Computed values

Within r²SCAN, monoclinic BaSiSe3 (C2/m) is found to have a heat of formation of -1.33 eV/atom.